Calculated properties

Calculations on the Cl-for-O substitution in amorphous In-Zn oxide with 1 In to every 5 Zn with DD-PBE0 (remark: a learned potential made the glass; not checked against measurements; a lower hop is often missed; one hop doesn't show how mobile it is; the sites that gave a value needn't be typical) yield a σ over sites of the minimum single-hop migration barrier, Cl at q = +1 of 0.79 eV.
Calculations on H interstitial in amorphous In-Nb-O (In:Nb = 5:1) with r2SCAN (remark: a learned potential made the glass; not checked against measurements) yield a SD over sites of the lowest one-hop proton transfer barrier to another O, charge state +1 of 0.30 eV.
Calculations on F interstitial in amorphous In-Ga-O (In:Ga = 1:1) with r2SCAN (remark: a learned potential made the glass; not checked against measurements; a lower hop is often missed; one hop doesn't show how mobile it is) yield a σ over sites of the minimum single-hop migration barrier, F at q = -1 of 0.25 eV.
With HSE06, we obtain for interstitial O in amorphous In-Zn oxide (In:Zn = 1:1) (remark: a learned potential made the glass; not checked against measurements; it may sooner change its charge at most sites; a lower hop is often missed; the sites that gave a value needn't be typical) a standard deviation over sites of the lowest single-hop barrier (charge -2, the spare oxide ion moves on) of 0.25 eV.
With r2SCAN, we obtain for interstitial O in amorphous Ga2O3 (remark: a learned potential made the glass; not checked against measurements; a lower hop is often missed) a standard deviation over sites of the lowest single-hop barrier (charge -2, the spare oxide ion moves on) of 0.41 eV.
With DD-PBE0, we obtain for H interstitial in amorphous In-Si-O (In:Si = 14:1) (remark: a learned potential made the glass; not checked against measurements; in r2SCAN it would probably ionise first at some sites) a standard deviation among sites of the lowest barrier to a single H jump between cations, q = -1 of 0.29 eV.
Calculations on O at an interstitial site in amorphous In-Ga-Zn oxide (In:Ga:Zn = 4:1:1 at. ratio) with HSE06 (relaxed in HSE06) (remark: a learned potential made the glass; not checked against measurements; it may sooner change its charge at most sites; a lower hop is often missed) yield a standard deviation over sites of the lowest single-hop barrier (charge -2, the spare oxide ion moves on) of 0.41 eV.
Calculations on O interstitial in amorphous InGaZnO$_{4}$ with r2SCAN (remark: a learned potential made the glass; not checked against measurements; it may sooner change its charge at some sites; a lower hop is often missed) yield a standard deviation over sites of the lowest single-hop barrier (charge -2, the spare oxide ion moves on) of 0.28 eV.